{"formula": "Sr₂CaZn₄Ga₃", "sg": "P4̄m2, tetragonal", "xc": "r2SCAN meta-GGA", "number of electrons in occupied 3d states per Zn atom": 10, "centroid of the occupied Zn 3d PDOS (EF = 0) [eV]": -7.42, "number of electrons in occupied 4s states per Ga atom": 1.6, "centroid of the occupied Ga 4s PDOS (EF = 0) [eV]": -6.08, "number of electrons in occupied 4p states per Ga atom": 3.4, "centroid of the occupied Ga 4p PDOS (EF = 0) [eV]": -2.00}
{"formula": "Mg₃HfIn₄", "sg": "I4/mmm, tetragonal", "xc": "r2SCAN meta-GGA", "Hf 5d contribution to N(EF) in states per eV per Hf atom": 0.93, "In 5s contribution to N(EF) in states per eV per In atom": 0.078, "In 5p contribution to N(EF) in states per eV per In atom": 0.35}